Simulation summary

Within HSE06, an O vacancy with 2 Al occupying the place of 2 neighboring Hf in the interfacial region of amorphous HfO2 on amorphous InGaZn4O7 (d_int = 0.2 Å (in a-HfO2, from interface #1)) (remark: one site in one model; the defect moves or rebonds away from this site; a lower structure may be missing; includes a wider rearrangement of the stack; a hybrid's energy for a metal is a doubtful reference; not checked against measurements) is found to have a passivation reaction energy (negative if exothermic) exchanging atoms with fcc Al and hcp Hf (Fermi level at mid-gap of amorphous InGaZn4O7) of 8.37 eV.